single sulfur atom on the (100) face of molybdenum by transition-state theory on PBEsol (remark: the same calculation in r2SCAN+rVV10 missed its lab check on barriers) => rate per path of hopping in the easiest direction (25 °C) 2.3e-06 s⁻¹, rate per path of hopping in the easiest direction (100 °C) 0.012 s⁻¹, rate per path of hopping in the easiest direction (250 °C) 190 s⁻¹, rate per path of hopping in the easiest direction (400 °C) 42000 s⁻¹
m-O2Zr, defect pair of a niobium-on-zirconium substitution and a gallium-on-zirconium substitution (Nb_{Zr}–Ga_{Zr}), charge -1, spin 1/2, about C1 symmetry, nucleus: O with 1 Nb at 2.00 Å and 2 Zr at 2.10 to 2.14 Å, 2.0 Å from the atom with the most spin by PBEsol on HSE06 geometries => isotropic ¹⁷O hyperfine coupling a 3.62 MHz, axial ¹⁷O hyperfine coupling b (A∥ = a + 2b) -3.19 MHz, net spin on the atom (in its Voronoi cell) 0.025 electrons
wurtzite CdSe (P63mc) with I on 1.39% of the Se sites (2.4×10²⁰ cm⁻³), periodic array of neutral dopants, at the undoped r2SCAN+rVV10 lattice, no spin-orbit coupling by r2SCAN meta-GGA (remark: not checked against measurements) => band velocity relative to the undoped band's (corrected for the array's band folding, at the Fermi surface) 1, spectral weight kept by the unfolded band (at the Fermi surface) 99 %, share of the band on I (at the Fermi surface) 0.6 %, share of the band on the replaced atom before doping (at the Fermi surface) 0.7 %
baddeleyite-type HfO2, defect pair of a tungsten-on-hafnium substitution and an aluminum-on-hafnium substitution (W_{Hf}–Al_{Hf}), charge -2, spin 3/2, about C1 symmetry, nucleus: Al with 6 O at 1.86 to 2.18 Å, part of the defect, 3.79 Å from the atom with the most spin by HSE06 hybrid DFT => quadrupole coupling eQVzz/h of ²⁷Al 3.53 MHz, field-gradient asymmetry η 0.76, net spin on the atom (in its Voronoi cell) 0.004 electrons, net s spin on the atom (in its PAW sphere) 0.002 electrons, net p spin on the atom (in its PAW sphere) 0.001 electrons
pristine Cu(111), ordered monolayer of the phosphonic acid C12H27O3P (R-PO(OH)2 → RPO3* + H2, R = dodecyl), molecular coverage 5.21 nm⁻², 2 per periodic cell by rev-vdW-DF2 (remark: not checked against measurements; the molecules pull a cation off the surface, and may etch it) => reaction energy per molecule (from the uncoated surface and the gas, negative if favourable) -1.35 eV, reaction energy per area (from the uncoated surface and the gas, negative if favourable) -7.0 eV/nm²
amorphous InGaZnO4 with 6.9 OH/nm², band of the Ga-O stretch of OH bonded to two Ga (the higher in wavenumber of 2 such; one mode per cell) at the reacting site after the step O-GaMe2* + H2O → O-GaMe(OH)* + CH4 (earlier: GaMe3 binds at O-H and loses Me as CH4), supercell cross-section 1.2 nm² by rev-vdW-DF2 (remark: not checked against measurements; one small patch, and a learned potential made the glass; the product may have lower forms) => infrared intensity (per cell, field normal to the surface) 0.9 km/mol
a single Pd adatom at an A step (with a square microfacet) of Re(0001) by RPBE (remark: the same calculation in r2SCAN+rVV10 missed its lab check on metal adatoms) => adsorption energy at the step's foot, from the free atom (negative if bound) -4.260 eV
shorted metal-ferroelectric-metal structure of Pca2_1 ZrO2(001) with W(110) as top and bottom electrodes, 8 cation planes thick, bcc W strained to fit the film, abrupt single-domain model, polarization counted from cubic fluorite, with 1/2 N added for each outermost cation at its top interface, polarized away from the top interface by r²SCAN+rVV10 (remark: the same calculation in HSE06 missed its lab check) => electron barrier (interface that the polarization points away from) 1.49 eV, electron barrier (interface that the polarization points toward) 1.89 eV, hole barrier (interface that the polarization points away from) 2.93 eV, hole barrier (interface that the polarization points toward) 2.53 eV
Ru(CH3C(CH2)CH3)Cl(CO)3* → RuCl(CO)3* + CH3C(CH2)CH3* on the Al/Ru-terminated RuAl(110) surface by harmonic transition-state theory on RPBE//rev-vdW-DF2 (remark: a ligand is bound by another atom than usual; the barrier may be far too high, as the path may not begin at the reactant's lowest pose) => log10 of the forward rate constant in s⁻¹ (200 °C) 5.6, log10 of the forward rate constant in s⁻¹ (300 °C) 7.2, log10 of the forward rate constant in s⁻¹ (400 °C) 8.4
CoSi (#198), free-standing (110) nanofilm (thickness 0.62 nm), 12 atomic layers, Si-terminated on both faces and cut 0.58 Å above the next Co/Si layer, ordered O adlayer of 3.7 atoms/nm² on the top face, 300 K, current along [001], projected onto atomic spheres by r2SCAN meta-GGA (remark: magnetic here, unlike the bulk, perhaps spuriously; functionals differ widely on its moments) => share of the ballistic conductance (layer 12 from the top, Si) 4.3 %
MoP (P-6m2), Os migration by the vacancy mechanism, on P's site, paired with a vacancy of P by optB86b-vdW on r²SCAN geometries (remark: not checked against measurements; the host rearranges differently round the pair and the lone vacancy) => solute-vacancy binding energy (positive if they attract) 0.99 eV
In-Zn-O in the amorphous phase (In:Zn at. ratio 1:3), O atom (bonded to 1 In and 3 Zn; 3.31 Å from the defect) at two interstitial H from a split H2 (charge 0; as one H on metal and a hydroxyl; the metals nearest to either H are Zn at 1.6 Å, Zn at 1.7 Å, Zn at 2.5 Å, Zn at 2.5 Å and In at 2.7 Å) by r2SCAN meta-GGA (remark: such values missed their lab check; a learned potential made the glass; includes a lasting rearrangement of the glass) => quadrupole coupling C_Q of ¹⁷O 2.80 MHz, field-gradient asymmetry η 0.57
zinc-blende SeZn (#216), gold-on-zinc substitution (Au_{Zn}), spin magnetic moments of 1 and 0 μB in charge states 0 and -1, respectively by r²SCAN + one-dimensional multiphonon theory with HSE06 coupling (remark: from an extrapolated curve; other routes probably dominate; such values missed their lab check badly, and real capture can be far faster) => direct multiphonon capture cross-section at 300 K (hole capture at charge -1) 2.3e-16 cm²
IrSi (#62), P at a vacancy trap on the Ir sublattice, P coordinated by 5 Ir, one Si displaced from its lattice site onto the Ir sublattice by PBEsol on rescaled r²SCAN geometries (remark: not checked against measurements; the lowest interstitial has a host atom off its site, which may take a high barrier to reach; in the undisturbed crystal it would dissolve less, bind to vacancies more strongly and perhaps move faster) => binding energy of interstitial P to the vacancy (positive if they attract, without zero-point energy) 1.93 eV, binding energy of interstitial P to the vacancy (positive if they attract, with zero-point energy from r2SCAN) 1.93 eV
cubic AsGa, defect pair of a vacant arsenic site and a tellurium-on-arsenic substitution (Va_{As}–Te_{As}), spin magnetic moments of 0 and 1 μB in charge states +2 and +1, respectively by r2SCAN meta-GGA (remark: one charge is never the lowest (negative U); one vibration describes it poorly; such barriers missed their lab check, and real ones can be far lower) => Marcus capture barrier (electron capture at charge +2) 0.01 eV, classical capture barrier from the configuration-coordinate curves (hole capture at charge +1) 0.00 eV, Marcus capture barrier (hole capture at charge +1) 0.00 eV
bare tetragonal W2N(001), of the β-Mo2N type, ordered monolayer of the thiol C8H18S (R-SH → RS* + ½ H2, R = octyl), 5.46 molecules per nm², 1 per cell by rev-vdW-DF2 => number of gauche bonds in the tails 0 per cell, mean number of bonds to the surface 2 per molecule, mean bond length from the molecule's S to the surface's W 2.54 Å
MFM capacitor at V = 0 (film: Pca21 Hf0.5Zr0.5O2 (001), both electrodes: TiN (111) with Ti termination), 8 cation planes thick, ordered alloy, rock-salt TiN strained to fit the film, abrupt single-domain model, polarization counted from cubic fluorite, with 1/2 O added and 1/2 H added for each outermost cation at its top interface, polarized away from the top interface by PBEsol on r²SCAN+rVV10 geometries (remark: the same calculation in HSE06 missed its lab check; the film became distorted at an interface) => electron barrier (interface that the polarization points away from) 0.66 eV, electron barrier (interface that the polarization points toward) 0.29 eV, hole barrier (interface that the polarization points away from) 3.35 eV, hole barrier (interface that the polarization points toward) 3.72 eV
α-Al2O3 (#167), defect pair of an oxygen interstitial and a hafnium-on-aluminum substitution (O_{i}–Hf_{Al}), charge +2, spin 1/2, about C1 symmetry, nucleus: O with 4 Al at 1.89 to 1.95 Å, 2.27 Å from the atom with the most spin by HSE06 hybrid DFT => isotropic ¹⁷O hyperfine coupling a -8.02 MHz, axial ¹⁷O hyperfine coupling b (A∥ = a + 2b) -7.79 MHz, quadrupole coupling eQVzz/h of ¹⁷O -2.57 MHz, field-gradient asymmetry η 0.83, net spin on the atom (in its Voronoi cell) 0.041 electrons, net s spin on the atom (in its PAW sphere) 0.001 electrons
bare β-Ga2O3(010), surface Ga atom (bonded to 3 O, and to Cl of the adsorbate; 0.2 Å below the adsorbate-free surface's top heavy atom) beside intact adsorbed SiMe3Cl, coverage 0.73 per nm² by HSE06 ΔSCF on r²SCAN+rVV10 geometries (remark: its lab check passed, but had no case like this; the surface is metastable, as it has a lower form; its calibration, in a metal, may not carry over; at best metastable, as a reacted form is lower) => core-level Ga 2p3/2 binding energy (from the vacuum level of the adsorbate-free surface, calibrated to one measured line) 1123.45 eV
monoclinic ZrO2, space group P21/c, with Ba on 3.12% and W on 3.12% of cation sites, relaxed lattice parameters and positions (zero stress), one Zr30BaWO64 SQS, no configurational averaging by DFT (PBEsol) (remark: not checked against measurements) => shortest edge of the pseudocubic cell 5.147 Å, middle edge of the pseudocubic cell 5.232 Å, longest edge of the pseudocubic cell 5.284 Å
Si (Fd-3m), ordered alloy with N on 1 of 16 Si sites, neutral Si15N cell of symmetry R3m, in shear on (111) along [11-2], other stresses relaxed by r2SCAN meta-GGA (remark: the structure may change to another form before the highest stress; the cell distorts with no load, and only one orientation of that was followed) => distance between the Si-Si neighbours that the load stretches most (at 16.6% shear strain) 2.443 Å, distance between the Si-Si neighbours that the load stretches most (at 20.1% shear strain) 2.455 Å, distance between the Si-Si neighbours that the load stretches most (at 23.6% shear strain) 2.467 Å, distance between the Si-Si neighbours that the load stretches most (at 27.1% shear strain) 2.479 Å, distance between the Si-Si neighbours that the load stretches most (at 30.6% shear strain) 2.493 Å, distance between the Si-Si neighbours that the load stretches most (at 34.1% shear strain) 2.507 Å
In-Ga-O in the amorphous phase (In:Ga at. ratio 1:5), Ga atom (bonded to 4 O at 1.78 to 1.88 Å), defect-free, melt-quenched sample 6 by r2SCAN meta-GGA (remark: such values missed their lab check; a learned potential made the glass) => quadrupole coupling C_Q of ⁷¹Ga -16.0 MHz, field-gradient asymmetry η 0.46
4H-SiC (P63mc), Ga on Si's site next to S on C's site, 4H polytype, charge 0, spin 1/2, on the hexagonal site of C and the hexagonal site of Si, about C1 symmetry, nucleus: C with 4 Si at 1.84 to 1.89 Å, 1.84 Å from the atom with the most spin by r²SCAN on HSE06 geometries (remark: may not be the lowest state of this charge; the cell is far too small for this state; sensitive to the k-mesh; rough, as it's sensitive to the k-mesh; in a test radical the isotropic part was over 25% off the all-electron value) => isotropic ¹³C hyperfine coupling a 42.5 MHz, axial ¹³C hyperfine coupling b (A∥ = a + 2b) -0.70 MHz
SiCl3F(ads) → SiCl3(ads) + F(ads) on C54-TiSi2(131) (Si/Ti termination, a < b < c) by harmonic transition-state theory on RPBE//rev-vdW-DF2 (remark: the path may rise further; only an estimate, as no saddle converged; further bonds break past the saddle) => log10 of the backward rate constant in s⁻¹ (300 °C, per site at unit coverages) -5.2, log10 of the reaction probability per collision from the gas (300 °C) -6.9